DFT results

Within rev-vdW-DF2//r2SCAN+rVV10, the etch step *RuO + *O → RuO2(g) (the Ru is an adatom, and takes O from the terrace) on Ru(0001) + 8.9 O nm⁻² (terrace) (1.01 nm² surface cell) (remark: not checked against measurements; a structure isn't fully relaxed; its electronic state is in doubt; the open-shell product is less sure) is found to have an E_rxn to the isolated products of 3.65 eV, a desorption energy of the product molecule of 3.95 eV and an energy to desorb the gaseous product from its lowest-energy adsorbed form found of 4.16 eV. AlClF₂* ⟶ AlClF* + F* at the Al-terminated (110) facet of γ-phase TiAl was studied in RPBE//rev-vdW-DF2 (remark: this method puts whole depositions too far uphill), where its ΔE of reaction with adsorbates at infinite separation equals 0.47 eV. Within r2SCAN+rVV10, the etch step *Ti + *OH + HCl(g) → *Ti-Cl + H2O(g) (HCl turning OH into H2O) on TiN(111), with a full layer of O in the places of the next N, and H on one O in three (0.93 nm² surface cell) (remark: not checked against measurements; a surface atom is also pulled from its site) is found to have an energy change of reaction, separated reactants to products after desorption of 2.18 eV and an energy change from the separated reactants to the products as adsorbed, desorption not included of 1.27 eV. The reaction Ge-O + H2 → Ge-H + H-O of one molecule with one Ge-O bond in GeO₂ in the amorphous state (mean of representative bonds, n = 3) was studied in PBE0-D3(BJ) on r2SCAN+rVV10 geometries (remark: the same calculation in r2SCAN+rVV10 missed its lab check on reaction energies; a learned potential made the glass; reducing the cations instead may be far more favourable), where its E(product) − E(empty glass) − E(free molecule) equals 0.34 eV.